When NiCu [C2/m] ([010] axis strained uniaxially by +2.4%) is calculated with LDA (remark: doubtful), the electronic density of states near the Fermi level (within about 0.2 eV) is 1.036 states/eV per atom.
We ran PBE on alpha-Al (+2% strain along the [111] axis, no transverse cell relaxation) and found that its electronic density of states near the Fermi level (within about 0.2 eV) is 0.402 states/eV per atom, its mean carrier speed at the Fermi energy is 15.25 10⁵ m/s, its ΔE vs. the undeformed cell is 1.841 meV/atom and its uniaxial normal stress (compression negative) is 2.275 GPa.